Simulation summary

Formula, Space group, System, Theory, Remark, Result
orthorhombic InPSTe2, "Imm2, #44", -, r2SCAN, doubtful: it includes the strain energy of another functional's geometry, ΔEf 0.05 eV/atom
hexagonal InK2, "P6/mmm, #191", -, AM05, -, Debye temperature (elastic) 123.9 K
trigonal NiO4Pt, "P-3m1, #164", "-3% strain along [0001], no Poisson relaxation", r²SCAN+rVV10, -, calculated smallest direct gap 0.692 eV
trigonal O6SbSrTa, "P312, #149", -, LDA, -, calculated smallest direct gap 3.068 eV